amorphous InGaZnO4, Ga atom (with a share of the trapped electrons; neighbours O at 1.87, 1.88 and 1.93 Å; nearest metal In at 2.95 Å; 3.69 Å from the defect) at interstitial H (charge -1; as a hydroxyl; nearest metals Ga at 2.2 Å, Ga at 2.5 Å, Ga at 2.7 Å, Zn at 2.8 Å and In at 3.0 Å) by LAK ΔSCF on r2SCAN geometries (remark: not checked against measurements; a learned potential made the glass; metals trap two of the electrons, and in HSE06 such forms are almost never as stable as charge +1; includes a lasting rearrangement of the glass; without the cell's charged background, about 0.2 eV higher per unit of positive charge) -> Ga 2p core-level binding energy shift relative to the Ga average in the defect-free film -0.60 eV
a-InGaO (In:Ga = 1:2), Ga atom (neighbours O at 1.83, 1.85, 1.94 and 2.15 Å; H at 1.67 Å; nearest metal Ga at 2.90 Å; 1.64 Å from the defect) at an O vacancy holding two H (charge 0; as two H on metals; the missing O was bonded to 4 Ga; nearest metals Ga at 1.6 Å, Ga at 2.1 Å, Ga at 2.3 Å, Ga at 2.3 Å and Ga at 3.2 Å) by HSE06 ΔSCF on r2SCAN geometries (remark: not checked against measurements; a learned potential made the glass) -> Ga 2p core-level binding energy shift relative to the Ga average in the defect-free film -0.17 eV
amorphous In-Ga-Zn oxide (In:Ga:Zn = 2:1:1), Ga atom (neighbours O at 1.82, 1.85 and 1.88 Å; H at 1.69 Å; nearest metal In at 2.98 Å; 1.69 Å from the defect) at an O vacancy holding one H (charge -1; as H on metal; the missing O was bonded to 1 In and 2 Ga; nearest metals Ga at 1.8 Å, In at 2.1 Å, Ga at 2.7 Å, In at 3.2 Å and Zn at 3.3 Å) by r2SCAN ΔSCF (remark: not checked against measurements; a learned potential made the glass; it may ionize in a larger cell; metals trap two of the electrons, and in HSE06 such forms are almost never as stable as charge +1; includes a lasting rearrangement of the glass; without the cell's charged background, about 0.2 eV higher per unit of positive charge) -> Ga 2p core-level binding energy shift relative to the Ga average in the defect-free film 0.29 eV
amorphous 2:2:1 indium-gallium-zinc oxide, Ga atom (neighbours O at 1.86, 1.88, 1.89, 2.02 and 2.08 Å; nearest metal Ga at 3.03 Å; 2.83 Å from the defect) at interstitial H (charge +1; as a hydroxyl; nearest metals Ga at 2.5 Å, In at 2.7 Å, Ga at 2.8 Å, Zn at 2.8 Å and In at 2.9 Å) by r2SCAN ΔSCF (remark: not checked against measurements; a learned potential made the glass; without the cell's charged background, about 0.2 eV higher per unit of positive charge) -> Ga 2p core-level binding energy shift relative to the Ga average in the defect-free film 0.66 eV
Ga2O3 (amorphous), Ga atom (neighbours O at 1.88, 1.88, 1.89, 1.94 and 2.20 Å; nearest metal Ga at 3.05 Å; 3.13 Å from the defect) at interstitial H (charge +1; as a hydroxyl; nearest metals Ga at 2.3 Å, Ga at 2.4 Å, Ga at 2.5 Å, Ga at 2.7 Å and Ga at 3.1 Å) by r2SCAN ΔSCF (remark: not checked against measurements; a learned potential made the glass; without the cell's charged background, about 0.2 eV higher per unit of positive charge) -> Ga 2p core-level binding energy shift relative to the Ga average in the defect-free film 0.07 eV
argutite (germanium(IV) oxide), Ga_Ge–V_O center, charge +1, atom: Ga with 5 O at 1.83 to 1.93 Å, part of the defect by r2SCAN ΔSCF (remark: such values missed their lab check, which had only other elements) -> Ga 2p core-level shift with respect to Ga_Ge in the -1 charge state 1.22 eV, initial-state contribution to the Ga 2p core-level shift relative to substitutional Ga on the Ge site in charge state -1 1.31 eV, final-state screening term in ΔE_B(Ga 2p) relative to Ga_Ge(q = -1) -0.09 eV
amorphous 2:1:2 indium-gallium-zinc oxide, Ga atom (neighbours O at 1.84, 1.91, 2.07 and 2.15 Å; H at 1.68 Å; nearest metal Zn at 2.94 Å; 1.68 Å from the defect) at an O vacancy holding one H (charge -1; as H on metal; the missing O was bonded to 1 In, 1 Ga and 1 Zn; nearest metals Ga at 1.9 Å, Zn at 1.9 Å, In at 2.2 Å, In at 3.5 Å and Ga at 3.5 Å) by HSE06 ΔSCF on r2SCAN geometries (remark: not checked against measurements; a learned potential made the glass; it may ionize in a larger cell; metals trap two of the electrons, and in HSE06 such forms are almost never as stable as charge +1; without the cell's charged background, about 0.2 eV higher per unit of positive charge) -> Ga 2p core-level binding energy shift relative to the Ga average in the defect-free film 0.25 eV
HfO2/Ga-terminated GaAs(001), Ga atom (bonded to 2 O at 1.82 to 1.88 Å and 2 As at 2.39 to 2.42 Å; 0.8 Å into the GaAs from the interface) in a stack by HSE06 ΔSCF (remark: atoms' shifts narrowly missed their lab check; one small model of the interface) -> Ga 2p chemical shift from the average binding energy in the bulk-like region of the GaAs 0.01 eV
zincblende gallium monoarsenide, N_As–Si_As center, charge -1, atom: Ga with 1 N at 2.10 Å, 1 Si at 2.42 Å and 2 As at 2.54 Å, 2.1 Å from the defect by HSE06 ΔSCF on r2SCAN geometries (remark: such values missed their lab check, which had only other elements; one k-point can split like atoms by about 0.3 eV) -> Ga 2p core-level binding energy shift from the defect-free crystal -0.28 eV
amorphous 1:3:2 indium-gallium-zinc oxide, Ga atom (neighbours O at 1.89, 1.98, 2.06 and 2.18 Å; H at 1.65 Å; nearest metal Zn at 2.81 Å; 1.65 Å from the defect) at interstitial H (charge -1; as H on metal; nearest metals Ga at 1.6 Å, Zn at 2.0 Å, Ga at 2.6 Å, Ga at 2.9 Å and Ga at 3.0 Å) by r2SCAN ΔSCF (remark: not checked against measurements; a learned potential made the glass; usually not the lowest form at this charge; without the cell's charged background, about 0.2 eV higher per unit of positive charge) -> Ga 2p core-level binding energy shift relative to the Ga average in the defect-free film -0.12 eV
wurtzite gallium mononitride [P63mc], N_i–N_i center, charge 0, atom: Ga with 5 N at 1.98 to 2.04 Å, 2.0 Å from the defect by PBEsol ΔSCF on r2SCAN geometries (remark: such values missed their lab check, which had only other elements) -> Ga 2p core-level binding energy shift from the defect-free crystal -0.29 eV
amorphous 3:1:1 indium-gallium-zinc oxide, Ga atom (with a share of the trapped electrons; neighbours O at 1.87, 1.90 and 1.91 Å; nearest metal In at 2.73 Å; 1.7 Å from the defect) at an O vacancy (charge 0; the missing O was bonded to 2 In, 1 Ga and 1 Zn; nearest metals In at 1.4 Å, Ga at 1.7 Å, Zn at 2.5 Å, In at 2.5 Å and In at 3.7 Å) by r2SCAN ΔSCF (remark: not checked against measurements; a learned potential made the glass) -> Ga 2p core-level binding energy shift relative to the Ga average in the defect-free film -0.51 eV
amorphous 2:3:1 indium-gallium-zinc oxide, Ga atom (with a share of the trapped electrons; neighbours O at 1.94, 2.01 and 2.05 Å; nearest metal In at 2.68 Å; 1.8 Å from the defect) at an O vacancy holding one H (charge -1; as H on metal; the missing O was bonded to 1 In and 2 Ga; nearest metals Ga at 1.8 Å, Ga at 1.8 Å, In at 2.1 Å, Ga at 3.6 Å and Ga at 3.6 Å) by HSE06 ΔSCF on r2SCAN geometries (remark: not checked against measurements; a learned potential made the glass; it may ionize in a larger cell; metals trap two of the electrons, and in HSE06 such forms are almost never as stable as charge +1; without the cell's charged background, about 0.2 eV higher per unit of positive charge) -> Ga 2p core-level binding energy shift relative to the Ga average in the defect-free film -0.57 eV
amorphous 1:2:1 indium-gallium-zinc oxide, Ga atom (with a share of the trapped electrons; neighbours O at 1.84, 1.91 and 1.97 Å; nearest metal In at 2.55 Å; 2.6 Å from the defect) at an O vacancy holding one H (charge -1; as H on metal; the missing O was bonded to 1 In, 1 Ga and 1 Zn; nearest metals In at 2.0 Å, Zn at 2.1 Å, Ga at 2.6 Å, Ga at 3.2 Å and Zn at 3.5 Å) by HSE06 ΔSCF on r2SCAN geometries (remark: not checked against measurements; a learned potential made the glass; metals trap two of the electrons, and in HSE06 such forms are almost never as stable as charge +1; includes a lasting rearrangement of the glass; without the cell's charged background, about 0.2 eV higher per unit of positive charge) -> Ga 2p core-level binding energy shift relative to the Ga average in the defect-free film -0.49 eV
a-GaZnO (Ga:Zn = 2:1), Ga atom (neighbours O at 1.83, 1.84, 1.84 and 1.88 Å; nearest metal Ga at 3.17 Å), quenched structure 2, no defects by HSE06 ΔSCF on r2SCAN geometries (remark: not checked against measurements; a learned potential made the glass) -> Ga 2p core-level binding energy shift relative to the Ga average in the defect-free film 0.28 eV
amorphous 10:1:1 indium-gallium-zinc oxide, Ga atom (with a share of the trapped electrons; neighbours O at 1.84, 1.88 and 1.91 Å; nearest metal In at 2.86 Å; 1.61 Å from the defect) at an O vacancy holding one H (charge -1; as H on metal; the missing O was bonded to 3 In; nearest metals Ga at 1.6 Å, In at 2.1 Å, In at 2.1 Å, In at 2.2 Å and In at 3.9 Å) by r2SCAN ΔSCF (remark: not checked against measurements; a learned potential made the glass; it may ionize in a larger cell; metals trap two of the electrons, and in HSE06 such forms are almost never as stable as charge +1; without the cell's charged background, about 0.2 eV higher per unit of positive charge) -> Ga 2p core-level binding energy shift relative to the Ga average in the defect-free film -0.38 eV